AuHf2P in R-3m | DFT (r2SCAN) | calculated electronic band gap E_g with SOC included 0.00 eV